rhombohedral ordered Ba0.5Sr0.5Zn (R3m), neutral Ba_Sr, supercell of 28 atoms by r²SCAN+SOC → density of states within about 0.4 eV of the Fermi level 0.936 states/eV per atom
monoclinic Rb2Ag2GeS4 (C2/c), Na_Ag (site 1 of 2), site fraction 1/8 by MACE-MPA-0 (machine-learned potential) → substitution energy -1.37 eV
orthorhombic ordered Ga0.25Al0.75As0.75Sb0.25 (Amm2), In_Ga, 25% In-doped by HSE06 → calculated widest gap near the Fermi level 1.003 eV, calculated gap between filled and empty levels 1.003 eV
TiHf6Zr2 (Amm2) by BLYP → calculated band gap 0.00 eV